Calculated properties

Calculations on cubic Lu3Au3Bi4 (I-43d) with HSE06 yield a V/N of 25.1 Å³ per atom.

With r2SCAN, we obtain for orthorhombic Pb8Ti8O23 (Pmm2) a V/N of 13.7 Å³ per atom.